First-principles data

crystal; case; theory; ECN(F)
tetragonal (P42/nmc) ZrO2 with N on 1.56% of the anion sites and F on 1.56% of the anion sites; stress-free, Zr32O62NF cell; r2SCAN+rVV10; 3.3